According to PBEsol, AgGeNS (space group #15) (remark: doubtful) has an orientationally averaged effective hole mass (harmonic average) of 1.843 mₑ. At the SevenNet-0 (machine-learned potential) level, Pt₂Zn₂Ge (space group #164) shows a lowest zone-centre optic mode frequency (negative when imaginary) of 75.03 cm^-1. At the r2SCAN level, BaSbAs (space group #65) (at p = 4.5 GPa) shows a theoretical VBM–CBM gap of 0.00 eV. At the OFR2 level, HgZn₃STe₃ (space group #160) shows a volume of 27.2 Å³/atom.